Q: What does DFT-LDA give for the neutral point defect Sn_Mg in MgSn₂O₄ in Imma, No. 74 (supercell of 28 atoms)?
A: The average outward displacement of the defect's nearest neighbors is 0.291 Å and the largest atomic shift in the host crystal is 0.392 Å.

Q: What does TPSS give for the (0001) surface plane of CoAlO₃ in R-3, No. 148 (8.6 Å thin film)?
A: The CBM depth below vacuum is 5.41 eV.

Task: estimate the DFT-LDA result for CuPt in P4/mmm, No. 123.
Answer: V/N 12.9 Å³ per atom

Task: estimate the DFT (PBEsol) result for a film, in (001) orientation, of CoNiGeSi (thickness t ≈ 9 Å (ordered-cell indices)).
Answer: electronic density of states near the Fermi level (within about 0.2 eV) 0.459 states/eV per atom